DFT results

DFT (r2SCAN) run on In-Ga-Zn oxide (amorphous, 2:1:3 metal atomic ratio), Zn atom (bonded to 4 O; 3.35 Å from the defect) at an O vacancy holding one H (charge +1; as H on metal; the missing O was bonded to 3 In; nearest metals In at 2.1 Å, In at 2.2 Å, In at 2.6 Å, Ga at 2.7 Å and Ga at 3.2 Å) (remark: such values missed their lab check; a learned potential made the glass) finished: ⁶⁷Zn NMR quadrupolar coupling parameter C_Q = 22.7 MHz, EFG asymmetry parameter η = 0.73